At the r²SCAN+rVV10 level, Rb4Ag2BiSb (Amm2) shows a formation energy of -0.4 eV per atom.
At the r2SCAN level, Rh$_{4}$Sr$_{2}$GeSb$_{3}$ (P$\bar{4}$m2) shows a formation energy of -0.8 eV per atom.
According to r²SCAN+rVV10, BiYbLi (Pnma) has a formation energy of -0.9 eV per atom.
According to r2SCAN, Al$_{3}$Rh$_{4}$Zr (R$\bar{3}$m) has a formation energy of -1.1 eV per atom.
According to r2SCAN, Au$_{5}$Ag$_{4}$Pd$_{4}$ (I4/m) has a formation energy of -0.1 eV per atom.
According to r2SCAN, NaCuAlF6 (P-31c) has a formation energy of -3.0 eV per atom.
At the r2SCAN level, CsSe$_{2}$IO$_{8}$ (C2/m) shows a formation energy of -0.8 eV per atom.
According to r2SCAN, Bi$_{2}$PdRh (P$\bar{3}$m1) has a formation energy of -0.2 eV per atom.
According to r²SCAN+U, Cr$_{2}$Si$_{2}$O$_{7}$ (C2/m) has a formation energy of -2.7 eV per atom.
According to r²SCAN+rVV10, Rb3Pm2ScTe6 (C2/m) has a formation energy of -1.6 eV per atom.
At the r2SCAN level, PdNiV$_{2}$ (P4/mmm) shows a formation energy of -0.2 eV per atom.
According to r2SCAN, Ga$_{4}$CoSc$_{5}$ (P4/mmm) has a formation energy of -0.6 eV per atom.